{"formula": "Na2Pt2B", "sg": "Pbam", "xc": "r²SCAN", "E_f [eV/atom]": -0.4}
{"formula": "Sn6SiO8", "sg": "F-43m, No. 216", "xc": "a calculation of effective masses (r2SCAN on HSE06's structure, without spin-orbit coupling)", "⟨mh*⟩ [mₑ]": 1.48, "electron density-of-states effective mass [mₑ]": 1.23, "electron effective mass in the lightest direction [mₑ]": 0.50, "heaviest principal electron mass [mₑ]": 0.50, "vertical energy gap from the conduction band edge to the next band up [eV]": 1.48, "density of states effective mass of holes mdh [mₑ]": 5.41}
{"formula": "AgMg2InS4", "sg": "Cm, No. 8", "xc": "r²SCAN", "total magnetic moment per atom [μ_B/atom]": 0.0}
{"formula": "Be2PdS3", "sg": "P42/mmc, No. 131", "xc": "an optimally tuned hybrid (PBE-based)", "tuned short-range exact-exchange admixture [%]": 22.7, "spatial spread of the Wannier orbital on which the hybrid functional is tuned [Å²]": 1.06}
{"formula": "Ag2SrSnS4", "sg": "I222, No. 23", "xc": "r²SCAN", "calculated density [g cm⁻³]": 4.75, "signed distance to the hull of all other phases (positive above) [meV per atom]": -8, "cohesive energy Ec [eV/atom]": 3.70}
{"formula": "VRuSi", "sg": "Pnma", "xc": "GGA-PBE", "total magnetic moment per atom [μ_B/atom]": 0.0}
{"formula": "CaAlSi3", "sg": "P3m1, No. 156", "xc": "r²SCAN", "solar absorptance of a flat surface [%]": 48, "plasmonic quality factor −ε1/ε2 at 300 nm": 0.11, "optical reflectance for 300 nm light [%]": 52, "T_vis (daylight, 10 nm thick film) [%]": 28, "difference in %R between polarizations (λ = 300 nm) [points]": 8, "intermediate principal plasma energy normalized to the largest": 1}
{"formula": "TlSr2NbO6", "sg": "R-3, No. 148", "xc": "HSE06", "calculated energy band gap [eV]": 3.7}